DFT results

Q³ α-cristobalite SiO₂(101) surface (4.9 SiOH nm⁻²), band of the bend of OH bonded to Si (mixed with the antisymmetric Si-O stretch of O bonded to two Si; the higher in wavenumber of 2 such; one mode per cell) at the reacting site after the step O-SiMe3* + SiH(NMe2)3 → O-SiH(NMe2)2* + SiMe3(NMe2) (earlier: SiMe3(NMe2) binds at O-H and loses NMe2 as HNMe2), 1.6 nm² cell | PBEsol (remark: not checked against measurements; the product may have lower forms) | IIR per cell (E ⊥ surface) 5.7 km/mol